{"compound": "SrPdIn4", "space_group": "P21/m", "method": "r2SCAN meta-GGA", "unit cell dimension a [Å]": 4.580, "lattice parameter b [Å]": 7.550, "unit-cell parameter c [Å]": 8.875}
{"compound": "chalcopyrite MgGeAs₂", "system": "silicon on the germanium site (Si_Ge), 1-in-8 replacement", "method": "r2SCAN meta-GGA", "unit cell dimension a [Å]": 5.955, "unit-cell parameter c [Å]": 11.04, "⟨dNN⟩ (dopant site, 4-fold coordination) [Å]": 2.364, "change in average atomic volume [%]": -0.660}
{"compound": "Sn₂CaS₃", "space_group": "I4/mmm", "system": "aluminum on the tin site (Al_Sn), 1-in-10 replacement", "method": "r2SCAN meta-GGA", "unit cell dimension a [Å]": 4.073, "unit-cell parameter c [Å]": 17.36, "⟨dNN⟩ (dopant site, 6-fold coordination) [Å]": 2.579, "change in average atomic volume [%]": -0.963}
{"compound": "Cu₄Ag₅", "space_group": "P3̄m1", "method": "r2SCAN meta-GGA", "unit cell dimension a [Å]": 2.794, "unit-cell parameter c [Å]": 19.78}
{"compound": "L12 SnNi₃", "space_group": "Pm3̄m", "system": "gallium on the nickel site (Ga_Ni), 1-in-24 replacement", "method": "r2SCAN meta-GGA", "unit cell dimension a [Å]": 3.703, "⟨dNN⟩ (dopant site, 12-fold coordination) [Å]": 2.632, "change in average atomic volume [%]": 1.196}
{"compound": "ZnPbSe₂", "space_group": "P6₃mc", "system": "bismuth on the lead site (Bi_Pb), 1-in-8 replacement", "method": "r2SCAN+rVV10", "unit cell dimension a [Å]": 4.025, "unit-cell parameter c [Å]": 15.29, "⟨dNN⟩ (dopant site, 3-fold coordination) [Å]": 2.748, "change in average atomic volume [%]": -0.520}
{"compound": "Ni₄Zr₃Ge₄", "space_group": "Immm", "method": "r2SCAN meta-GGA", "unit cell dimension a [Å]": 3.916, "lattice parameter b [Å]": 6.500, "unit-cell parameter c [Å]": 12.94, "ρ_calc [g/cm^3]": 8.056, "average nearest-neighbor distance ⟨dNN⟩ [Å]": 2.501, "average distance from Ge to its 6 nearest neighbors [Å]": 2.515}
{"compound": "CrTiMn₂Te₆", "space_group": "R3", "system": "iron on the manganese site (Fe_Mn) (next to 6 Te and 1 Ti), 1-in-8 replacement", "method": "DFT (PBEsol)", "unit cell dimension a [Å]": 6.743, "unit-cell parameter c [Å]": 17.57, "⟨dNN⟩ (dopant site, 7-fold coordination) [Å]": 2.672, "change in average atomic volume [%]": -0.673}